First-principles data

C10H14MnN4O8 [P-1, #2] by r2SCAN+rVV10 -> magnetic moment at the Mn site 4.17 μ_B
ScAuZn2 [Fm-3m, #225] by r²SCAN -> first-neighbor distance r(Au–Zn) 2.75 Å, first-neighbor distance r(Sc–Zn) 2.75 Å